First-principles data

Crystal, System, Theory, Remark, "Segregation energy at the most favourable site relative to the corresponding bulk RuAl site, negative if bound [eV]"
interstitial F at the Σ5 (210)[001] symmetric tilt grain boundary in CsCl-type RuAl, 0.84 solute atoms per nm², r²SCAN, not checked against measurements, -1.75